Au3In4Sn2 (space group P3m1); PET-OMat-S (machine-learned potential); elastic stiffness constant C44: 14.78 GPa; Voigt-Reuss-Hill Poisson ratio ν_VRH: 0.338; aggregate compressional wave velocity V_P: 2.607 km s⁻¹; polycrystalline transverse sound velocity: 1.290 km s⁻¹; Debye temperature (elastic): 146.9 K
ordered CdSe0.5Te0.5 (space group R3m); bond-order (force field); elastic stiffness constant C44: 18.48 GPa
Fe2Co3Pd3 (space group P4mm); PET-OMat-S (machine-learned potential); elastic stiffness constant C44: 104.4 GPa; Voigt-Reuss-Hill Poisson ratio ν_VRH: 0.273; aggregate compressional wave velocity V_P: 4.833 km s⁻¹; polycrystalline transverse sound velocity: 2.699 km s⁻¹; Debye temperature (elastic): 381.5 K
cuprite cuprous oxide; DFT (r2SCAN); elastic stiffness constant C44: 4.62 GPa; Voigt-Reuss-Hill Poisson ratio ν_VRH: 0.476; aggregate compressional wave velocity V_P: 4.662 km s⁻¹; polycrystalline transverse sound velocity: 0.988 km s⁻¹; Debye temperature (elastic): 143.4 K [measured: C44 12.1 GPa (pulse-echo), Poisson's ratio 0.455 (Cu2O type, Hill average from single-crystal elastic constants, ultrasonic pulse), longitudinal speed of sound 4.5 km/s (single crystal), Debye temperature 188 K]